## reaction Ru(PhEt)(chd)* → Ru(cyclo[CH2CHCHCHCHCH])(PhEt)* + H* on Ru(10-15) precovered with 5.9 CO per nm², 1.69 nm² cell, PhEt: ethylbenzene, chd: 1,3-cyclohexadiene
rev-vdW-DF2 results
remark: this method missed its lab check on clean surfaces' barriers; a bond is so stretched that an adsorbate may be little more than its pieces; an adsorbate's ring lies on the surface, and has nearly left its metal
ETS − EIS, with the adsorbed reactant as initial state: 0.43 eV

## the reaction CH3CH(CH3)OH* → CH3CH(CH3)O* + H* on Rh(111) precovered with 1.9 (MeCp) per nm², 1.57 nm² cell
rev-vdW-DF2 results
remark: this method missed its lab check on clean surfaces' barriers
ETS − EIS, with the adsorbed reactant as initial state: 0.61 eV